## RaB2C2 [P4/mbm, tetragonal]
r²SCAN results
crystal density: 6.44 g/cc
cohesive energy per atom: 6.00 eV/atom
N(EF): 0.019 per eV per atom